formula & symmetry & case & functional & remark & result \\
\hline
SnHfSe$_{4}$ & P$\bar{3}$m1, No. 164 & +1.6% biaxial strain in the (0001) plane & PBE+D3(BJ) & - & unit-cell edge length a 3.833 Å; c 12.07 Å; ρ$_{calc}$ 6.632 g/cm3; nearest-neighbor distance averaged over all atoms 2.710 Å; shortest bond length from Sn to its first coordination sphere 2.728 Å; d$_{max}$ from Sn to its first coordination shell 2.728 Å \\
Al$_{5}$InN$_{6}$ & R32, No. 155 & - & PET-OMAD-S+D3(BJ) (machine-learned potential) & - & formation energy from the elements -1.2 eV/atom \\
Ga$_{8}$Zr & I4/mmm, No. 139 & - & r²SCAN & - & DOS within ~0.2 eV of E$_{F}$ 0.522 states/eV per atom \\
AlBaAsO$_{3}$F$_{2}$ & P$\bar{6}$2c, No. 190 & - & PBE+D4 & - & electron band mass 1.70 m₀ \\
In$_{4}$Sb$_{3}$As & P$\bar{4}$3m, No. 215 & - & RPBE & - & incompressibility 36 GPa \\
PtCrTe$_{4}$ & P$\bar{3}$m1, No. 164 & - & PET-OMat-S (machine-learned potential) & - & average volume per atom 26 Å^3/atom \\
MoIrCoNi & Pmmm & - & TPSS & - & formation energy from the elements -0.1 eV/atom \\
MgZnO2 & Pmn21 & +0.5% biaxial strain in the (001) plane & PBEsol & - & unit-cell edge length a 3.285 Å; cell length b 5.500 Å; c 5.493 Å; ρ$_{calc}$ 4.072 g/cm3; nearest-neighbor distance averaged over all atoms 1.950 Å; shortest bond length from O to its first coordination sphere 1.948 Å \\
TaSi4C5 & P3m1 & - & GFN1-xTB (tight binding) & - & DOS within ~0.2 eV of E$_{F}$ 0.292 states/eV per atom \\
L10 FeNi & P4/mmm, No. 123 & +3% biaxial strain in the (110) plane, other dimensions held & PET-OMat-S (machine-learned potential) & - & E(ε) − E(0) 22.57 meV atom⁻¹; average in-plane stress (σ$_{xx}$ + σ$_{yy}$)/2 (tensile > 0) 10.16 GPa \\
Ni4GeSi3 & R3 & - & SevenNet-l3i5 (machine-learned potential) & - & average volume per atom 12 Å^3/atom \\
NiFe$_{5}$O$_{8}$ & R$\bar{3}$m, No. 166 & -0.5% biaxial strain in the (0001) plane & PBE & not the ground state & theoretical energy gap 0.0 eV \\